Computed values

Q: What does DFT (r2SCAN) give for Fe4V15W in P4/mmm, #123?
A: The net spin moment is 0.05 μ_B/atom.

Task: estimate the DFT (r2SCAN) result for Mg2AuZn6 in C2/m.
Answer: electric field gradient (EFG) V_zz at magnesium nuclei 1.05 ×10²¹ V/m², EFG asymmetry parameter η at the Mg site 0.97, absolute value of the nuclear quadrupole coupling constant of magnesium 5.04 MHz and highest ν_NQR(Mg) 1.34 MHz

Task: estimate the DFT (r2SCAN) result for CuGaZn4 in I4/mcm, #140.
Answer: CIE 1976 lightness 90, CIELAB a* 1, CIELAB b* 0.00 and C* value in CIELAB color space 1

Q: What does r2SCAN+U give for HfMoO4 in I41/amd, #141?
A: The bulk modulus divided by modulus of rigidity is 1.91, the longitudinal sound velocity v_L is 7.25 km s⁻¹, the transverse wave speed c_T is 4.02 km s⁻¹, the mean acoustic wave velocity is 4.48 km s⁻¹, the Θ_D is 610 K and the theoretical minimum κ_L is 1.8 W m-1 K-1.

Task: estimate the DFT (r2SCAN) result for Pd5PtAg6 in Immm.
Answer: ħω_p (intraband, unscreened) 6.16 eV, minimum unscreened ħω_p over polarizations 5.78 eV, −ε′/ε″ (633 nm) 0.51, solar energy absorption of an opaque layer 33 %, visible light transmittance of a 10 nm film 33 % and hyperbolic window width 0.00 eV

Task: estimate the DFT (r2SCAN) result for ZrCu4Al in P6/mmm.
Answer: ħω_p (intraband, unscreened) 5.17 eV, minimum unscreened ħω_p over polarizations 4.82 eV, lowest volume plasmon energy E_p 14.55 eV, −ε′/ε″ (633 nm) 0.63, solar energy absorption of an opaque layer 36 % and visible light transmittance of a 10 nm film 38 %

Q: What does DFT (r2SCAN) give for NiMnNp2S5 in Cmc21?
A: The average Bader charge of Ni is 0.55 e, the average Bader charge of Mn is 1.26 e, the average Bader charge of Np is 1.89 e and the average Bader charge of S is -1.12 e.

Q: What does r2SCAN+rVV10 give for Ba2Cd in I4/mmm, #139?
A: The shear modulus μ is 9.1 GPa, the Young's modulus E is 22.8 GPa, the Poisson's ratio ν is 0.25, the theoretical density is 4.66 g/cm^3, the bulk modulus −V(∂P/∂V) is 15.2 GPa and the A_U is 0.29.